Relaxed structures from a DFT study of these cases:
- an N vacancy with added Cl near the interface of Si3N4 on Si(001)
- an N vacancy near the interface of Si3N4 on Si(001)

They can include metastable forms and reference structures, such as a clean host or a free molecule. Learned potentials proposed many of the starting structures, and made any amorphous part.

A periodic cell (ClH18N71Si163, charge -2), relaxed in r2SCAN:
253
Lattice="11.5491 0 0 0 11.5491 0 0.5542 0.4135 28.1478" pbc="T T T"
N 6.857 3.535 0.026
Si 6.56 8.953 0.048
N 11.392 5.032 0.102
N 6.552 10.641 0.124
H 0.11 5.989 0.301
N 4.033 3.922 0.473
N 4.153 0.23 0.578
Si 9.706 0.454 0.812
Si 9.911 4.562 0.987
Si 9.708 8.467 0.983
Si 2.473 3.455 1.152
Si 5.638 3.793 1.217
Si 2.545 11.515 1.24
Si 2.817 7.715 1.317
Si 5.642 11.413 1.416
Si 5.211 7.826 1.544
Si 9.962 2.366 2.221
Si 2.124 5.657 2.341
Si 9.762 6.387 2.386
Si 5.883 5.801 2.51
Si 9.624 10.2 2.494
Si 5.993 1.911 2.577
Si 2.162 9.624 2.566
Si 2.261 1.796 2.703
Si 5.713 9.67 2.928
Si 8.035 2.148 3.725
Si 0.185 6.042 3.7
Si 0.2 2.134 3.785
Si 7.869 6.034 3.778
Si 0.102 9.867 3.761
Si 3.962 5.759 3.886
Si 4.141 1.916 4.047
Si 7.819 9.832 3.957
Si 3.834 9.716 4.214
Si 0.19 4.09 5.105
Si 7.93 4.059 5.119
Si 0.174 7.909 5.14
Si 0.171 0.205 5.184
Si 7.892 0.255 5.224
Si 7.853 7.87 5.245
Si 4.043 3.909 5.293
Si 3.948 7.685 5.317
Si 3.999 0.106 5.48
Si 9.839 4.029 6.507
Si 9.817 7.835 6.546
Si 9.819 0.154 6.584
Si 2.066 4.007 6.565
Si 6.014 4.004 6.551
Si 2.024 7.825 6.618
Si 5.928 7.817 6.598
Si 2.014 0.182 6.684
Si 6.002 0.167 6.669
Si 9.828 2.116 7.903
Si 5.966 5.9 7.944
Si 9.831 5.916 7.919
Si 9.819 9.749 7.934
Si 2.046 2.126 7.988
Si 5.972 2.118 7.969
Si 2.063 5.906 7.961
Si 2.072 9.75 7.975
Si 5.966 9.743 7.959
Si 4.014 2.12 9.302
Si 7.917 2.105 9.279
Si 4.019 5.925 9.288
Si 7.899 5.897 9.268
Si 11.72 5.903 9.337
Si 7.889 9.725 9.297
Si 4.024 9.751 9.306
Si 11.695 2.117 9.353
Si 11.721 9.725 9.351
Si 7.876 7.789 10.645
Si 4.027 11.701 10.612
Si 7.906 11.701 10.585
Si 11.731 11.694 10.643
Si 4.013 4.036 10.684
Si 7.896 4.009 10.668
Si 11.728 4.028 10.742
Si 4.024 7.818 10.694
Si 11.736 7.795 10.736
Si 5.978 11.721 11.921
Si 5.956 4.029 12.013
Si 5.973 7.782 12.032
Si 9.759 7.765 12.025
Si 9.8 11.645 11.968
Si 2.119 11.708 11.986
Si 9.79 4.032 12.062
Si 2.123 4.052 12.1
Si 2.124 7.803 12.122
Si 6.028 9.788 13.241
Si 9.835 2.035 13.274
Si 5.9 2.079 13.306
Si 9.794 9.701 13.314
Si 2.172 2.073 13.364
Si 2.095 9.809 13.37
Si 5.922 5.883 13.481
Si 9.772 5.92 13.493
Si 2.146 5.903 13.603
Si 7.876 1.993 14.534
Si 4.123 9.912 14.549
Si 11.756 2.012 14.62
Si 7.892 9.709 14.677
Si 11.688 9.711 14.698
Si 4.058 2.16 14.805
Si 7.826 5.833 14.881
Si 11.686 5.911 14.893
Si 4.109 5.884 15.034
Si 7.895 11.697 15.946
Si 11.695 3.849 16.041
Si 4.166 8.092 15.954
Si 4.102 11.738 16.041
Si 11.599 11.663 15.966
Si 7.889 3.734 16.067
Si 7.801 7.838 16.153
Si 0.324 7.887 16.213
Si 4.038 3.884 16.479
Si 2.077 10.915 16.802
H 9.664 9.758 17.152
Si 9.725 0.699 17.316
Si 9.823 3.168 17.268
Si 1.895 4.777 17.267
Si 9.787 8.263 17.294
Si 2.361 8.598 17.33
Si 6.048 11.666 17.377
Si 5.922 8.48 17.451
Si 6.163 3.212 17.602
N 6.082 10.093 18.165
N 2.115 10.112 18.352
N 6.271 1.532 18.453
Cl 1.415 1.566 18.496
N 2.779 7.441 18.625
H 6.372 6.62 18.803
N 5.678 7.364 18.776
N 9.788 4.013 18.873
N 6.626 4.317 18.942
H 6.828 10.048 18.871
N 1.278 4.703 18.988
H 11.58 7.29 19.017
Si 4.187 6.855 19.439
N 3.995 5.122 19.482
N 11.106 9.941 19.526
Si 9.875 11.171 19.469
Si 1.372 7.386 19.624
Si 9.827 8.716 19.601
Si 8.209 4.069 19.662
Si 11.316 4.282 19.743
Si 1.24 10.174 19.83
N 8.687 10.048 20.088
Si 6.395 1.686 20.204
Si 5.343 4.292 20.179
Si 2.436 4.954 20.3
Si 0.545 1.311 20.372
N 10.461 0.82 20.516
N 7.798 2.631 20.638
H 9.823 1.596 20.681
N 5.076 2.695 20.698
N 0.432 2.96 20.704
N 1.634 8.784 20.652
N 1.759 6.392 20.924
H 3.954 10.262 20.913
N 9.291 7.78 21
N 1.479 11.526 20.987
N 8.363 5.072 21.077
H 6.107 8.668 21.056
N 4.188 7.192 21.234
N 10.929 5.125 21.271
N 5.977 0.564 21.514
H 6.493 5.778 21.593
Si 2.615 7.773 21.588
Si 8.329 9.219 21.584
N 5.772 5.072 21.678
Si 9.566 6.173 21.672
N 3.067 4.38 21.836
N 6.603 9.22 21.757
N 3.967 10.407 21.925
Si 8.246 3.631 22.003
Si 11.213 3.586 22.078
Si 4.866 1.797 22.156
Si 4.282 5.702 22.221
Si 5.689 10.58 22.299
Si 2.632 11.473 22.312
N 3.154 1.579 22.406
N 9.752 2.864 22.413
H 11.608 8.689 22.395
H 11.037 11.516 22.819
Si 2.484 3.118 22.851
N 11.321 8.006 23.088
N 0.793 3.071 23.235
N 2.438 8.091 23.184
N 8.955 9.56 23.224
N 9.267 6.441 23.417
N 7.941 3.836 23.73
N 5.429 2.039 23.821
Si 9.815 8.109 23.82
N 10.89 11.526 23.829
N 8.213 0.964 23.86
Si 9.072 2.451 23.913
N 4.214 5.94 23.933
N 2.113 10.842 23.897
Si 1.109 7.448 23.961
N 6.048 10.83 24.015
N 1.346 5.802 24.124
Si 9.22 11.095 24.172
H 4.448 7.935 24.259
Si 6.578 0.892 24.445
N 3.061 3.531 24.396
Si 2.676 9.248 24.39
Si 8.375 5.353 24.48
H 0.583 5.293 24.559
N 4.313 8.815 24.748
Si 2.817 5.208 24.758
Si 0.783 11.539 24.809
Si 11.959 2.75 24.851
N 7.026 6.318 24.901
Si 5.486 5.638 25.032
N 10.249 2.523 25.084
Si 4.453 2.799 25.072
Si 5.567 9.779 25.303
N 1.404 8.428 25.381
N 1.266 1.493 25.554
N 10.088 8.403 25.558
N 5.232 4.135 25.804
N 11.928 4.085 25.923
N 8.794 10.844 25.852
N 9.106 4.911 26.014
N 6.572 1.022 26.194
N 11.857 10.717 26.177
N 3.912 1.732 26.319
Si 10.285 3.737 26.257
N 6.98 8.846 26.294
Si 11.65 9.036 26.285
Si 8.814 9.232 26.355
N 2.806 5.336 26.503
Si 6.756 7.082 26.458
N 4.754 10.588 26.536
N 5.186 6.513 26.593
Si 2.294 1.718 26.947
Si 5.032 0.645 27.006
H 4.056 10.04 27.02
Si 7.996 11.942 27.032
Si 4.434 5.056 27.083
Si 1.407 4.576 27.171
H 10.215 3.263 27.637
Si 8.577 5.095 27.685
N 7.782 6.592 27.702
Si 11.99 11.072 27.85
N 9.034 1.322 27.905
N 2.046 3.18 27.947
H 2.993 8.311 28.033
N 2.032 11.88 27.999
H 7.752 2.982 28.114
H 8.382 7.321 28.078
N 8.842 9.008 28.067
N 11.601 9.24 28.053

A periodic cell (ClH18N71Si163, charge -1, net moment 1 μB), relaxed in r2SCAN:
253
Lattice="11.5491 0 0 0 11.5491 0 0.5542 0.4135 28.1478" pbc="T T T"
N 6.856 3.535 0.028
N 11.392 5.031 0.104
Si 6.56 8.953 0.053
N 6.552 10.641 0.127
H 0.107 5.99 0.296
N 4.033 3.924 0.476
N 4.154 0.227 0.581
Si 9.707 0.454 0.811
Si 9.913 4.562 0.99
Si 9.709 8.465 0.986
Si 2.474 3.455 1.155
Si 5.638 3.794 1.219
Si 2.546 11.514 1.244
Si 2.815 7.718 1.318
Si 5.643 11.414 1.419
Si 5.208 7.829 1.546
Si 9.963 2.367 2.22
Si 2.122 5.66 2.341
Si 9.762 6.389 2.387
Si 5.882 5.804 2.51
Si 9.624 10.202 2.493
Si 5.993 1.913 2.578
Si 2.162 9.626 2.57
Si 2.262 1.797 2.706
Si 5.713 9.672 2.93
Si 8.035 2.153 3.724
Si 0.184 6.048 3.7
Si 0.2 2.138 3.784
Si 7.868 6.04 3.777
Si 0.101 9.872 3.761
Si 3.961 5.765 3.885
Si 4.142 1.921 4.048
Si 7.82 9.837 3.957
Si 3.835 9.722 4.215
Si 0.188 4.096 5.102
Si 7.929 4.065 5.115
Si 0.172 7.916 5.138
Si 0.17 0.211 5.183
Si 7.893 0.261 5.221
Si 7.852 7.876 5.244
Si 4.042 3.915 5.291
Si 3.948 7.691 5.316
Si 4.001 0.112 5.48
Si 6.014 4.013 6.546
Si 9.837 4.037 6.503
Si 9.816 7.844 6.545
Si 9.818 0.163 6.582
Si 2.065 4.015 6.559
Si 2.024 7.834 6.614
Si 5.929 7.827 6.596
Si 2.014 0.19 6.68
Si 6.006 0.176 6.667
Si 9.825 2.126 7.899
Si 5.966 5.909 7.938
Si 9.828 5.925 7.914
Si 9.817 9.759 7.932
Si 2.044 2.135 7.982
Si 5.972 2.129 7.964
Si 2.061 5.914 7.954
Si 2.072 9.758 7.97
Si 5.969 9.753 7.957
Si 4.013 2.131 9.292
Si 7.916 2.118 9.278
Si 11.693 2.127 9.345
Si 4.018 5.936 9.279
Si 7.897 5.909 9.264
Si 11.718 5.913 9.328
Si 7.89 9.74 9.301
Si 11.721 9.736 9.344
Si 4.024 9.764 9.299
Si 4.026 0.166 10.603
Si 7.903 0.171 10.588
Si 11.728 0.157 10.634
Si 7.875 7.799 10.643
Si 4.011 4.046 10.673
Si 7.896 4.024 10.665
Si 11.726 4.039 10.732
Si 4.024 7.83 10.682
Si 11.735 7.804 10.726
Si 5.971 0.189 11.919
Si 5.952 4.039 12.004
Si 5.968 7.801 12.026
Si 9.762 7.778 12.02
Si 2.116 11.72 11.973
Si 9.802 11.66 11.963
Si 9.793 4.041 12.057
Si 2.122 4.063 12.086
Si 2.126 7.822 12.105
Si 6.025 9.806 13.236
Si 9.835 2.049 13.276
Si 5.9 2.097 13.307
Si 9.784 9.717 13.302
Si 2.166 2.087 13.351
Si 2.095 9.825 13.357
Si 5.931 5.894 13.465
Si 9.759 5.93 13.487
Si 2.144 5.92 13.578
Si 7.875 1.998 14.534
Si 4.117 9.936 14.54
Si 11.762 2.023 14.62
Si 7.888 9.721 14.673
Si 11.681 9.733 14.673
Si 4.042 2.17 14.798
Si 7.819 5.844 14.885
Si 11.68 5.953 14.864
Si 4.117 5.921 15.003
Si 4.169 8.12 15.946
Si 7.895 11.704 15.946
Si 11.656 3.889 16.017
Si 11.6 11.672 15.968
Si 4.103 11.753 16.048
Si 7.88 3.738 16.063
Si 7.793 7.85 16.15
Si 11.852 7.926 16.196
Si 4.074 3.915 16.461
Si 2.077 10.933 16.81
H 9.646 9.77 17.155
Si 9.724 0.698 17.321
Si 9.809 3.168 17.282
Si 1.902 4.507 17.333
Si 9.775 8.275 17.296
Si 2.359 8.587 17.324
Si 6.053 11.675 17.38
Si 5.918 8.491 17.454
Si 6.176 3.217 17.626
N 6.08 10.103 18.167
N 2.119 10.096 18.34
Cl 1.419 1.539 18.506
N 6.272 1.542 18.456
N 2.762 7.396 18.586
H 6.381 6.648 18.83
N 5.661 7.363 18.763
N 9.789 4.007 18.881
H 6.82 10.057 18.879
N 6.634 4.321 18.953
N 1.29 4.646 18.994
H 11.58 7.255 18.989
Si 4.177 6.838 19.428
N 3.996 5.101 19.473
N 11.107 9.935 19.517
Si 9.876 11.164 19.476
Si 1.367 7.366 19.604
Si 9.823 8.713 19.604
Si 8.212 4.067 19.68
Si 11.308 4.26 19.762
Si 1.242 10.159 19.824
N 8.688 10.043 20.089
Si 6.398 1.682 20.216
Si 5.349 4.287 20.191
Si 2.45 4.932 20.312
Si 0.543 1.292 20.394
N 10.46 0.807 20.528
N 7.802 2.628 20.645
N 1.639 8.76 20.624
H 9.824 1.58 20.711
N 5.079 2.691 20.704
N 0.432 2.943 20.713
N 1.752 6.369 20.901
H 3.963 10.262 20.909
N 9.29 7.772 20.996
N 1.485 11.506 20.984
N 8.37 5.067 21.09
H 6.108 8.665 21.053
N 4.175 7.176 21.22
N 10.934 5.112 21.274
N 5.978 0.557 21.515
H 6.498 5.779 21.599
Si 2.603 7.754 21.58
Si 8.331 9.212 21.591
N 5.774 5.075 21.679
Si 9.572 6.17 21.683
N 3.074 4.369 21.841
N 6.605 9.212 21.757
N 3.971 10.399 21.923
Si 8.25 3.624 22.017
Si 11.216 3.574 22.092
Si 4.867 1.789 22.163
Si 4.284 5.699 22.229
Si 5.691 10.571 22.305
Si 2.639 11.461 22.316
N 3.154 1.57 22.403
N 9.755 2.854 22.421
H 11.605 8.721 22.439
H 11.038 11.505 22.824
Si 2.488 3.107 22.862
N 11.316 7.99 23.079
N 0.797 3.059 23.241
N 2.429 8.084 23.173
N 8.96 9.553 23.225
N 9.272 6.433 23.423
N 7.944 3.829 23.738
N 5.43 2.033 23.823
Si 9.815 8.101 23.829
N 10.893 11.519 23.833
N 8.215 0.957 23.861
Si 9.074 2.442 23.925
N 4.215 5.938 23.935
N 2.114 10.834 23.895
Si 1.105 7.437 23.96
N 6.049 10.823 24.016
N 1.348 5.792 24.119
Si 9.222 11.089 24.178
H 4.449 7.926 24.26
Si 6.58 0.885 24.449
N 3.067 3.527 24.4
Si 2.675 9.237 24.385
Si 8.377 5.348 24.49
H 0.588 5.284 24.565
N 4.312 8.81 24.74
Si 2.818 5.203 24.763
Si 0.788 11.533 24.813
Si 11.961 2.743 24.86
N 7.029 6.316 24.903
Si 5.489 5.637 25.037
N 10.252 2.517 25.092
Si 4.458 2.795 25.079
Si 5.566 9.772 25.306
N 1.402 8.421 25.375
N 1.272 1.487 25.556
N 10.089 8.4 25.562
N 5.234 4.134 25.806
N 11.931 4.083 25.924
N 8.796 10.84 25.855
N 9.108 4.906 26.02
N 6.572 1.016 26.196
N 11.864 10.71 26.179
N 3.915 1.728 26.323
Si 10.288 3.734 26.265
N 6.98 8.844 26.296
Si 11.653 9.03 26.289
Si 8.815 9.229 26.36
N 2.807 5.336 26.505
Si 6.757 7.081 26.462
N 4.751 10.583 26.536
N 5.187 6.512 26.593
Si 5.033 0.639 27.01
Si 2.297 1.715 26.953
H 4.053 10.036 27.022
Si 7.998 11.94 27.035
Si 4.435 5.056 27.086
Si 1.408 4.574 27.175
H 10.226 3.262 27.645
Si 8.578 5.093 27.691
N 7.783 6.591 27.706
N 9.036 1.323 27.905
N 2.048 3.178 27.949
Si 11.993 11.069 27.853
H 2.991 8.316 28.035
N 2.034 11.878 28.004
H 7.75 2.981 28.117
H 8.382 7.32 28.083
N 8.842 9.007 28.071
N 11.603 9.236 28.056

A periodic cell (ClH18N71Si163), relaxed in r2SCAN:
253
Lattice="11.5491 0 0 0 11.5491 0 0.5542 0.4135 28.1478" pbc="T T T"
N 6.857 3.537 0.025
N 11.394 5.035 0.097
Si 6.563 8.958 0.054
N 6.553 10.646 0.123
H 0.108 5.994 0.289
N 4.036 3.931 0.473
N 4.156 0.23 0.577
Si 9.71 0.459 0.809
Si 9.917 4.563 0.986
Si 9.713 8.47 0.983
Si 2.477 3.462 1.154
Si 5.641 3.8 1.217
Si 2.549 11.52 1.242
Si 2.815 7.724 1.318
Si 5.645 11.419 1.417
Si 5.209 7.833 1.545
Si 9.967 2.371 2.219
Si 2.125 5.665 2.34
Si 9.765 6.392 2.382
Si 5.886 5.808 2.508
Si 9.627 10.207 2.49
Si 5.996 1.918 2.577
Si 2.164 9.633 2.569
Si 2.267 1.802 2.705
Si 5.716 9.677 2.928
Si 8.038 2.158 3.723
Si 0.186 6.053 3.698
Si 0.203 2.143 3.784
Si 7.872 6.046 3.774
Si 0.103 9.879 3.761
Si 3.965 5.769 3.883
Si 4.147 1.925 4.05
Si 7.823 9.843 3.954
Si 3.838 9.728 4.215
Si 0.191 4.102 5.1
Si 7.933 4.072 5.113
Si 0.173 7.922 5.136
Si 0.172 0.217 5.184
Si 7.896 0.266 5.221
Si 7.855 7.881 5.241
Si 4.048 3.92 5.291
Si 3.952 7.695 5.314
Si 4.006 0.115 5.484
Si 6.019 4.019 6.547
Si 9.84 4.044 6.501
Si 9.817 7.851 6.544
Si 9.819 0.169 6.584
Si 2.068 4.021 6.556
Si 2.026 7.839 6.61
Si 5.933 7.831 6.595
Si 2.017 0.194 6.68
Si 6.012 0.178 6.672
Si 9.827 2.135 7.899
Si 2.064 5.92 7.95
Si 5.971 5.916 7.941
Si 9.832 5.932 7.912
Si 9.817 9.764 7.936
Si 2.047 2.141 7.979
Si 5.978 2.136 7.965
Si 2.074 9.761 7.968
Si 5.976 9.752 7.963
Si 4.015 2.137 9.288
Si 7.92 2.128 9.282
Si 11.696 2.134 9.341
Si 4.019 5.943 9.275
Si 7.904 5.918 9.268
Si 11.722 5.92 9.324
Si 7.895 9.737 9.316
Si 11.723 9.74 9.342
Si 4.027 9.767 9.297
Si 4.027 0.172 10.597
Si 7.904 0.179 10.588
Si 11.728 0.163 10.627
Si 7.901 4.037 10.67
Si 11.728 4.047 10.727
Si 4.013 4.053 10.668
Si 4.027 7.835 10.682
Si 7.891 7.793 10.668
Si 11.738 7.808 10.726
Si 5.968 0.196 11.915
Si 2.116 0.177 11.964
Si 5.95 4.048 12.001
Si 5.966 7.796 12.033
Si 9.786 7.775 12.05
Si 9.805 11.661 11.959
Si 9.801 4.05 12.061
Si 2.123 4.069 12.081
Si 2.128 7.835 12.102
Si 6.037 9.809 13.224
Si 2.16 2.093 13.342
Si 5.897 2.108 13.301
Si 9.826 2.052 13.265
Si 9.799 9.729 13.313
Si 2.099 9.838 13.354
Si 5.93 5.888 13.481
Si 9.781 5.917 13.525
Si 2.148 5.928 13.568
Si 7.869 2.004 14.526
Si 4.132 9.94 14.517
Si 11.752 2.022 14.602
Si 7.893 9.723 14.667
Si 11.696 9.767 14.69
Si 4.033 2.17 14.788
Si 7.821 5.85 14.897
Si 11.723 5.973 14.902
Si 4.097 5.942 15.009
Si 4.171 8.145 15.947
Si 7.886 11.708 15.93
Si 11.642 3.867 16.023
Si 11.609 11.709 15.996
Si 4.12 11.751 16.026
Si 7.865 3.74 16.059
Si 7.793 7.859 16.151
Si 11.854 7.964 16.211
Si 4.076 3.909 16.468
Si 2.09 10.945 16.795
H 9.637 9.783 17.155
Si 9.705 0.703 17.307
Si 9.787 3.17 17.292
Si 9.769 8.288 17.299
Si 2.364 8.618 17.321
Si 6.056 11.682 17.377
Si 1.862 3.894 17.518
Si 5.921 8.501 17.455
Si 6.176 3.218 17.64
N 6.081 10.113 18.167
N 2.139 10.137 18.346
N 6.269 1.55 18.452
Cl 1.901 1.71 18.556
N 2.762 7.407 18.562
H 6.388 6.666 18.841
N 5.659 7.369 18.756
N 9.783 4.026 18.879
N 6.631 4.334 18.95
H 6.815 10.069 18.886
N 1.286 4.654 18.971
H 11.577 7.255 18.968
Si 4.173 6.842 19.414
Si 9.885 11.159 19.43
N 3.994 5.101 19.456
N 11.114 9.934 19.497
Si 1.367 7.378 19.577
Si 9.821 8.717 19.608
Si 8.204 4.083 19.681
Si 11.29 4.297 19.764
Si 1.242 10.16 19.81
N 8.706 10.064 20.098
Si 6.404 1.689 20.216
Si 5.348 4.298 20.192
Si 2.457 4.945 20.307
N 10.514 0.867 20.386
Si 0.59 1.331 20.401
H 9.876 1.652 20.512
N 7.813 2.633 20.63
N 1.636 8.765 20.609
N 5.089 2.702 20.703
N 0.454 2.973 20.685
N 1.74 6.374 20.871
H 3.978 10.284 20.888
N 1.5 11.528 20.943
N 9.286 7.78 20.992
H 6.117 8.679 21.037
N 8.373 5.072 21.091
N 4.164 7.179 21.204
N 10.933 5.123 21.274
N 5.985 0.565 21.509
H 6.502 5.792 21.597
Si 2.594 7.755 21.567
Si 8.335 9.224 21.596
N 5.773 5.093 21.672
Si 9.567 6.183 21.69
N 6.61 9.222 21.746
N 3.077 4.383 21.833
N 3.978 10.409 21.903
Si 8.266 3.621 22.01
Si 11.224 3.578 22.085
Si 4.878 1.798 22.163
Si 4.287 5.714 22.228
Si 5.697 10.578 22.302
Si 2.655 11.472 22.307
N 3.159 1.582 22.384
N 9.77 2.841 22.401
H 11.603 8.742 22.458
H 11.05 11.476 22.821
Si 2.499 3.119 22.858
N 11.312 7.985 23.067
N 0.808 3.057 23.223
N 2.425 8.086 23.158
N 8.965 9.557 23.224
N 9.274 6.437 23.424
N 7.962 3.826 23.725
N 5.434 2.038 23.82
Si 9.818 8.104 23.834
N 10.897 11.518 23.826
N 8.22 0.959 23.854
Si 9.088 2.438 23.914
N 4.218 5.948 23.931
N 2.111 10.838 23.868
Si 1.104 7.439 23.953
N 6.053 10.829 24.01
N 1.35 5.794 24.11
Si 9.224 11.092 24.18
H 4.451 7.93 24.251
Si 6.586 0.89 24.448
N 3.074 3.535 24.394
Si 2.676 9.24 24.37
Si 8.381 5.345 24.49
H 0.595 5.29 24.572
N 4.315 8.82 24.72
Si 2.821 5.212 24.762
Si 0.794 11.54 24.807
Si 11.974 2.748 24.851
N 7.034 6.316 24.898
Si 5.492 5.644 25.035
N 10.266 2.519 25.078
Si 4.463 2.801 25.08
Si 5.569 9.775 25.301
N 1.403 8.429 25.36
N 1.284 1.492 25.544
N 10.093 8.406 25.56
N 5.236 4.141 25.802
N 11.94 4.088 25.913
N 8.8 10.845 25.853
N 9.112 4.9 26.015
N 6.576 1.02 26.191
N 11.875 10.716 26.173
N 3.92 1.733 26.319
Si 10.297 3.732 26.259
N 6.983 8.848 26.289
Si 11.658 9.037 26.286
Si 8.816 9.234 26.36
N 2.81 5.343 26.5
Si 6.763 7.085 26.458
N 4.749 10.588 26.527
N 5.19 6.521 26.587
Si 8.001 0.396 27.034
Si 5.037 0.641 27.007
Si 2.303 1.72 26.95
H 4.059 10.037 27.02
Si 4.438 5.064 27.085
Si 1.412 4.579 27.171
H 10.243 3.259 27.638
Si 8.581 5.093 27.688
N 7.791 6.593 27.698
Si 11.997 11.075 27.85
N 9.041 1.329 27.9
N 2.053 3.184 27.945
H 2.991 8.324 28.034
N 11.605 9.242 28.049
N 2.037 11.884 28
H 7.751 2.984 28.116
H 8.386 7.321 28.082
N 8.844 9.011 28.07
